First-principles data

formula  system  functional  remark  result
single Ti atom on unsupported pristine single-layer graphene at 2% equibiaxial tensile strain  where the adatom comes to rest  r2SCAN+rVV10  -  Bader charge on the Ti atom 0.92 e; d_min(Ti–C) 2.34 Å
amorphous In-Ga-Zn oxide (In:Ga:Zn = 3:2:1)  O atom (bonded to 2 In and 1 Ga; 2.83 Å from the defect) at an O vacancy holding one H (charge +1; as H on metal; the missing O was bonded to 3 In and 1 Ga; nearest metals In at 1.9 Å, In at 2.2 Å, In at 2.6 Å, Ga at 2.7 Å and In at 3.8 Å)  r²SCAN  not checked against measurements; a learned potential made the glass; without the cell's charged background, about 0.2 eV higher per unit of positive charge; with the core hole its sign may differ  initial-state oxygen 1s core-electron binding energy minus its mean value in the film without defects 0.08 eV; initial-state ΔBE(O 1s) vs. the same atom without the defect 0.14 eV